DFT results

We ran LDA on MnCo₃Ru₂ (Amm2) and found that its theoretical bandgap energy is 0.0 eV.
We ran r²SCAN on FePt₂Ni₆ (C2/m) and found that its formation energy from the elements is -0.1 eV per atom.
When VO₃ (C2/m) is calculated with LDA+U (remark: doubtful: the moment doesn't fit the electron count, so bands are partly filled on this k-mesh), the highest spin moment of any atom is 0.202 μB.
We ran PBEsol on the point defect Si(Al) in Cd₄Al₆O₁₂Te (I4̄3m) (1/12 substitution) (remark: doubtful: the moment doesn't fit the electron count, so bands are partly filled on this k-mesh) and found that its net μ_spin per cell is 0.547 μB and its highest spin moment of any atom is 0.020 μB.
We ran PBEsol on CsRbH₂BrCl₃ (C2) and found that its electron effective mass m* is 0.40 mₑ.
We ran r²SCAN on the point defect W(Sn) (10-fold site) in Ni₂AuSn₄ (R3̄m) (1/16 substitution) and found that its D(E) averaged from about 0.4 eV below to about 0.4 eV above E_F is 0.372 states/eV per atom.
We ran HISS on NbSiSb (P4/nmm) and found that its D(E) averaged from about 0.2 eV below to about 0.2 eV above E_F is 0.118 states/eV per atom.
When a (101) slab of Sr₂Sb₂Te (I4/mmm) (12.5 Å thick film) is calculated with r²SCAN, the CBM depth below vacuum is 2.5 eV.
When Fe substituting for In in rock-salt InP (Fm-3m) (12.5% Fe) is calculated with HSE06, the D(E) averaged from about 0.4 eV below to about 0.4 eV above E_F is 0.415 states/eV per atom, the spin polarisation near the Fermi level is 6.24 %, the net μ_spin per cell is 3.781 μB and the highest spin moment of any atom is 3.679 μB.
When the point defect V(La)⁰ (next to 1 Ge, 2 P and 3 Te) in La₄GePTe₂ (P2/m) (32-atom simulation cell, with respect to the elemental phases) is calculated with TM (remark: doubtful: it includes the strain energy of another functional's geometry), the defect formation energy is 4.3 eV.
When Ti₄Pt₃ (R3̄) is calculated with r²SCAN, the D(E) averaged from about 0.4 eV below to about 0.4 eV above E_F is 0.952 states/eV per atom.
We ran AK13 on RbSrSb (P4/nmm) (remark: doubtful) and found that its electron effective mass m* is 1.54 mₑ.
We ran AM05 on Pt6Ni5Al (C2/m) and found that its D(E) averaged from about 0.4 eV below to about 0.4 eV above E_F is 1.362 states/eV per atom, its spin polarisation near the Fermi level is -34.78 % and its highest spin moment of any atom is 0.645 μB.
We ran PBEsol on the point defect Ge(Si) in Ti₂RhSi₂ (P4/mbm) (1/12 substitution) and found that its substitutional energy is 0.6 eV.
When the point defect V(N)⁰ (site 3 of 4) in HfZr₆N₇ (C2/m) (supercell of 28 atoms) is calculated with r²SCAN, the average outward displacement of the defect's nearest neighbors is 0.045 Å and the largest host-atom relaxation distance is 0.058 Å.
We ran AM05 on Co₄Pt₅Ni (P4/mmm) and found that its net magnetic moment μ is 1.0 Bohr magnetons per atom.
When the point defect Se(B) in τ-Co₂₀Al₃B₆ (1/6 substitution) is calculated with PBEsol, the D(E) averaged from about 0.4 eV below to about 0.4 eV above E_F is 1.087 states/eV per atom, the spin polarisation near the Fermi level is -39.45 % and the highest spin moment of any atom is 1.215 μB.
We ran LDA on Ga substituting for Sb in Ti3Sb (Pm-3n) (12.5% Ga) and found that its D(E) averaged from about 0.4 eV below to about 0.4 eV above E_F is 1.511 states/eV per atom.
When a (110) slab of Pb₇S₅Se₂ (P1̄) (8.2 Å thick film) is calculated with LAK, the E_vac − E_VBM is 4.9 eV.
When a (010) slab of ScNiGe (Pnma) (4.0 Å thick film) is calculated with HSE06 (remark: doubtful: this k-mesh is coarse for a metal), the CBM depth below vacuum is 3.9 eV.
We ran PBEsol on the (100) surface of Pb2SnSe3 (Cmmm) (9.1 Å film) and found that its CBM depth below vacuum is 3.8 eV.
We ran r²SCAN on a (0001) slab of CrSi2-type tantalum digermanide (6.7 Å thick film) and found that its theoretical bandgap energy is 0.0 eV. In experiments on bulk TaGe2 (C40, P6222), the band gap is 0 eV (a metal, no gap).
When Mn₂PtCu (F222) is calculated with SOGGA11 (remark: not the ground state), the net magnetic moment μ is 2.0 Bohr magnetons per atom.
We ran HSE06 on the (100) surface of CaCoNiGe2 (I-4m2) (5.9 Å film) (remark: doubtful) and found that its work function is 3.8 eV.
We ran r²SCAN on the point defect V(Sc)⁰ (site 1 of 2) in Sc₃ZrGa₁₂ (P4/mmm) (supercell of 32 atoms) and found that its average outward displacement of the defect's nearest neighbors is -0.079 Å and its largest host-atom relaxation distance is 0.121 Å.
We ran HSE06 on the point defect Heᵢ⁰ in Sr₂Pt₄Si₃ (C2) (supercell of 36 atoms) and found that its D(E) averaged from about 0.4 eV below to about 0.4 eV above E_F is 0.399 states/eV per atom.
We ran r²SCAN+SOC on the (11-20) surface of Sc2InS (R3m) (5.3 Å film) and found that its surface energy γ is 1.1 J/m2.
We ran PBEsol on Co₅CuGa₄ (P4/mmm) and found that its net magnetic moment μ is 0.1 Bohr magnetons per atom.
We ran r²SCAN on La₄SnPb₃O₄ (I4mm) and found that its mixing energy relative to LaSnO and LaPbO in the P4/nmm structure is 1.421 meV per atom.
When the point defect V(Si)⁰ in BaAg₂SiSe₂Te₂ (C2) (supercell of 32 atoms) is calculated with MN12-SX, the theoretical largest spacing between adjacent energy levels near the Fermi level is 1.468 eV and the theoretical energy separation between the highest filled and lowest empty states is 1.468 eV.
We ran HSEsol on Ir₄Cu (I4/m) and found that its D(E) averaged from about 0.4 eV below to about 0.4 eV above E_F is 0.619 states/eV per atom, its G_VRH is 195.9 GPa, its modulus of elasticity (Hill average) is 497.9 GPa, its elastic tensor component C11 is 577.8 GPa, its elastic tensor component C12 is 252.5 GPa and its elastic tensor component C13 is 259.0 GPa.
When the point defect V(Fe)⁰ in Fe₂Zn₂OTe₃ (P222₁) (supercell of 32 atoms) is calculated with PBEsol+DMFT, the largest paramagnetic-state d-shell local moment at long times is 2.660 μB and the maximum instantaneous local moment of a d shell is 2.814 μB.